Computed values

compound	symmetry	system	theory	result
Ba2SiO2S2	P21/m	(010) surface, 12.1 Å film	r2SCAN+D4	CBM depth below vacuum 1.92 eV
Sc-Ir-Ni-Sn compound Sc3Ir2NiSn3	P-62m	indium dopant on a tin site, 16.7% In	vdW-DF-cx	DOS near E_F (about ±0.4 eV) 0.424 states/eV per atom